Computed values

Formula; Space group; System; Functional; Remark; Result; lab value
Bi2Ge3Te6; R3m; -; r2SCAN + spin-orbit coupling; The undoped crystal's own electrons and holes change the coefficient by 10 μV/K or more up to 10²⁰ per cm³ at 300 K, up to 10²⁰ at 600 K and up to 10²⁰ at 900 K, and the second set's often at heavier doping and lower temperature too. Those values, of which some even have their sign reversed, hang on the overlap, and on giving electrons and holes the same relaxation time. r2SCAN can close a real gap. HSE06 gives these bands no gap; "300 K thermoelectric power (TEP) without doping -9 μV/K; 600 K thermoelectric power (TEP) without doping -21 μV/K; 900 K thermoelectric power (TEP) without doping -20 μV/K"; -
Zr5TiNi6; C2/m; -; DFT (r2SCAN); -; worst-axis resistivity scaling figure of merit ρ0 × λ 25.2 ×10⁻¹⁶ Ω m²; -
L12 TiCo3; Pm-3m; -; DFT (r2SCAN); "has imaginary modes; without LO-TO splitting"; highest Γ-point phonon frequency 302 cm^-1; -
Sr3CuIrO6; C2/c; -; DFT (r2SCAN); -; "Ir NQCC (absolute value) 570 MHz; highest NQR transition frequency for Ir 299 MHz"; -
Y3Rh2PtSn3; P-62m; -; DFT (r2SCAN); -; "principal EFG component Vzz at the Pt site 9.18 ×10²¹ V/m²; electric field gradient asymmetry η at the platinum nucleus 0.00"; -
Sc4AuC2S; P-6m2; -; DFT (r2SCAN); -; average on-site plus induced spin moment μs per Au 0.11 Bohr magnetons; -
AuZn12Ga6; R-3; -; DFT (r2SCAN); -; "principal EFG component Vzz at the Au site 27.5 ×10²¹ V/m²; electric field gradient asymmetry η at the gold nucleus 0.00; Au NQCC (absolute value) 363 MHz; highest NQR transition frequency for Au 182 MHz"; -
CoRh5Ir2; I4/mmm; 193Ir Mössbauer spectroscopy; DFT (r2SCAN); -; "Ir Mössbauer ΔEQ -0.05 mm/s; principal EFG component Vzz at the Ir site -0.31 ×10²¹ V/m²; electric field gradient asymmetry η at the iridium nucleus 0.44"; -
Fe5Ir; P4/mmm; -; DFT (r2SCAN); -; "principal EFG component Vzz at the Ir site -0.68 ×10²¹ V/m²; electric field gradient asymmetry η at the iridium nucleus 0.00; Ir NQCC (absolute value) 13.4 MHz; highest NQR transition frequency for Ir 6.69 MHz"; -
chromium selenide bromide (CrSeBr); P3m1; -; r2SCAN + spin-orbit coupling; -; "Cr orbital moment for magnetization along the c axis 0.004 Bohr magnetons; Se orbital moment for magnetization along the c axis 0.008 Bohr magnetons; μ_orb of Cr (spins ∥ a) 0.005 Bohr magnetons; μ_orb of Se (spins ∥ a) 0.009 Bohr magnetons"; -
hexagonal lanthanum(III) bromide; -; on the r2SCAN+rVV10 structure; G0W0@r2SCAN, plus r2SCAN's shift by spin-orbit coupling; -; calculated E_gap 5.35 eV; band gap = 5.3 eV
YAgSe2; P212121; -; HSE06 + spin-orbit coupling; -; number density of carriers of each sign without doping at 900 K 2.5e+14 cm^-3; -
MgCd7O8; P3m1; -; HSE06 + spin-orbit coupling; -; undoped Seebeck coefficient at 900 K in the density-of-states scattering model -786 μV/K; -
NbO2I; Pnma; -; r2SCAN+rVV10; -; "root-mean-square displacement of Nb along one axis at 0 K 0.032 Å; root-mean-square displacement of O along one axis at 0 K 0.059 Å; root-mean-square displacement of I along one axis at 0 K 0.041 Å"; -
FeMo2O8(O2); P-1; -; r2SCAN+rVV10; -; "principal EFG component Vzz at the Fe site -5.61 ×10²¹ V/m²; electric field gradient asymmetry η at the iron nucleus 0.51"; -
Ca2TaN3; Cmc21; -; DFT (r2SCAN); -; hole-polaron mass m_pol 8.5 m0; -